Simulation summary

Formula	Space group	Case	Method	Result
LaIrAl2	R3m	(11-20) slab, 8.7 Å thin film	HISS+SOC	workfunction 3.81 eV
HfAg	P4/nmm	(001) slab, 6.5 Å thin film	r2SCAN+SOC	workfunction 4.08 eV
Cr2Rh	Fd-3m	substitutional nickel on the chromium site, sublattice concentration 1/16	HSE06 hybrid DFT	density of states within about 0.4 eV of the Fermi energy 0.505 states/eV per atom
PdAl4Si	I41/amd	(110) slab, 10.5 Å thin film	r2SCAN meta-GGA	theoretical E_gap 0.00 eV